Computed values

Compound; Symmetry; Method; Result
Pt₄CaSr₂Sb₃; #115; r²SCAN; "electrons per atom (filled shells, Pt 5d) 9.3; band centre from the Fermi level (filled shells, Pt 5d) -3.37 eV; electrons per atom (filled shells, Sb 5s) 1.7; band centre from the Fermi level (filled shells, Sb 5s) -10.15 eV; electrons per atom (filled shells, Sb 5p) 3.8; band centre from the Fermi level (filled shells, Sb 5p) -3.77 eV"
SnMgTb; #139; r²SCAN; "electrons per atom (filled shells, Tb 5d) 2.3; band centre from the Fermi level (filled shells, Tb 5d) -1.72 eV; electrons per atom (filled shells, Sn 5s) 1.5; band centre from the Fermi level (filled shells, Sn 5s) -7.45 eV; electrons per atom (filled shells, Sn 5p) 3.5; band centre from the Fermi level (filled shells, Sn 5p) -2.09 eV"
TaWAl6; P4/mmm; r²SCAN; "electrons per atom (filled shells, Ta 5d) 4.5; band centre from the Fermi level (filled shells, Ta 5d) -2.86 eV; electrons per atom (filled shells, W 5d) 5.5; band centre from the Fermi level (filled shells, W 5d) -3.04 eV; electrons per atom (filled shells, Al 3p) 2.1; band centre from the Fermi level (filled shells, Al 3p) -4.80 eV"
WPtCsO₆; #74; r²SCAN; "electrons per atom (filled shells, O 2p) 4.8; band centre from the Fermi level (filled shells, O 2p) -3.13 eV"
Ni₃S₈; #148; r²SCAN; "electrons per atom (filled shells, Ni 3d) 8.5; band centre from the Fermi level (filled shells, Ni 3d) -2.87 eV; electrons per atom (filled shells, S 3p) 4.3; band centre from the Fermi level (filled shells, S 3p) -4.30 eV"
CuCaSr; #12; r²SCAN; "electrons per atom (filled shells, Cu 3d) 9.9; band centre from the Fermi level (filled shells, Cu 3d) -2.95 eV"
Ag₂RuLa₃; #71; r²SCAN; "electrons per atom (filled shells, Ag 4d) 9.8; band centre from the Fermi level (filled shells, Ag 4d) -5.22 eV"
CrZnNaF₆; #163; r2SCAN+U; "electrons per atom (filled shells, Zn 3d) 10; band centre from the valence band top (filled shells, Zn 3d) -3.87 eV; electrons per atom (filled shells, Cr 3d) 3.9; band centre from the valence band top (filled shells, Cr 3d) -1.93 eV; electrons per atom (filled shells, F 2p) 5.7; band centre from the valence band top (filled shells, F 2p) -3.62 eV"
NpZrO3; Pmc21; r2SCAN+U; "electrons per atom (filled shells, O 2p) 4.8; band centre from the Fermi level (filled shells, O 2p) -6.18 eV"
AuBaSe₂; #99; r2SCAN+rVV10; "electrons per atom (filled shells, Ba 5p) 6.0; band centre from the Fermi level (filled shells, Ba 5p) -12.47 eV; electrons per atom (filled shells, Au 5d) 9.5; band centre from the Fermi level (filled shells, Au 5d) -4.00 eV; electrons per atom (filled shells, Se 4p) 5.0; band centre from the Fermi level (filled shells, Se 4p) -2.22 eV"
Zn₃FeTi₈; #123; r²SCAN; "electrons per atom (filled shells, Ti 3d) 3.0; band centre from the Fermi level (filled shells, Ti 3d) -1.44 eV; electrons per atom (filled shells, Fe 3d) 7.0; band centre from the Fermi level (filled shells, Fe 3d) -1.85 eV; electrons per atom (filled shells, Zn 3d) 9.9; band centre from the Fermi level (filled shells, Zn 3d) -7.35 eV"
AuSr₃Si₂; #62; r²SCAN; "electrons per atom (filled shells, Au 5d) 9.7; band centre from the Fermi level (filled shells, Au 5d) -4.85 eV; electrons per atom (filled shells, Si 3p) 3.9; band centre from the Fermi level (filled shells, Si 3p) -1.25 eV"
C₉H₁₃CuIN₉S₃; #2; r2SCAN+rVV10; "electrons per atom (filled shells, H 1s) 0.6; band centre from the valence band top (filled shells, H 1s) -7.17 eV; electrons per atom (filled shells, S 3p) 4.1; band centre from the valence band top (filled shells, S 3p) -4.07 eV; electrons per atom (filled shells, I 5p) 5.7; band centre from the valence band top (filled shells, I 5p) -1.16 eV"
AgNiLa₂; #11; r²SCAN; "electrons per atom (filled shells, Ag 4d) 9.7; band centre from the Fermi level (filled shells, Ag 4d) -5.29 eV"
NbTaTi₂; #63; r²SCAN; "electrons per atom (filled shells, Ti 3d) 2.9; band centre from the Fermi level (filled shells, Ti 3d) -1.20 eV; electrons per atom (filled shells, Ta 5d) 4.1; band centre from the Fermi level (filled shells, Ta 5d) -1.63 eV; electrons per atom (filled shells, Nb 4d) 4.5; band centre from the Fermi level (filled shells, Nb 4d) -1.61 eV"
SnIr₂Y₂; #71; r²SCAN; "electrons per atom (filled shells, Sn 5p) 2.9; band centre from the Fermi level (filled shells, Sn 5p) -3.32 eV"
Mo₃W; #223; r²SCAN; "electrons per atom (filled shells, W 5d) 4.9; band centre from the Fermi level (filled shells, W 5d) -2.60 eV; electrons per atom (filled shells, Mo 4d) 5.2; band centre from the Fermi level (filled shells, Mo 4d) -2.79 eV"
In₃AuRh₂Mg₃; #189; r²SCAN; "electrons per atom (filled shells, Rh 4d) 8.6; band centre from the Fermi level (filled shells, Rh 4d) -2.16 eV; electrons per atom (filled shells, Au 5d) 9.7; band centre from the Fermi level (filled shells, Au 5d) -5.42 eV; electrons per atom (filled shells, In 5s) 1.3; band centre from the Fermi level (filled shells, In 5s) -6.07 eV"
Cs2U3O8(TeO3)2; P-1; r²SCAN; "electrons per atom (filled shells, Cs 5p) 6.0; band centre from the valence band top (filled shells, Cs 5p) -6.36 eV; electrons per atom (filled shells, U 6d) 1.7; band centre from the valence band top (filled shells, U 6d) -3.33 eV; electrons per atom (filled shells, U 5f) 2.6; band centre from the valence band top (filled shells, U 5f) -1.85 eV"
SrCa3Rh; Pm; r²SCAN; "electrons per atom (filled shells, Rh 4d) 9.1; band centre from the Fermi level (filled shells, Rh 4d) -1.72 eV"
KRbCsI₃; #11; r2SCAN+rVV10; "electrons per atom (filled shells, I 5p) 5.8; band centre from the valence band top (filled shells, I 5p) -0.69 eV"
SnAgBa₂; #225; r²SCAN; "electrons per atom (filled shells, Sn 5p) 4.0; band centre from the Fermi level (filled shells, Sn 5p) -0.71 eV"
Mn₂ZrCP; #63; r²SCAN; "electrons per atom (filled shells, Zr 4d) 2.9; electrons per atom (filled shells, Mn 3d) 5.8; band centre from the Fermi level (filled shells, Mn 3d) -2.56 eV; electrons per atom (filled shells, C 2p) 3.4; band centre from the Fermi level (filled shells, C 2p) -3.99 eV; electrons per atom (filled shells, P 3p) 3.8"
AlRuCoSc; #216; r²SCAN; "electrons per atom (filled shells, Al 3p) 2.3; band centre from the Fermi level (filled shells, Al 3p) -2.94 eV"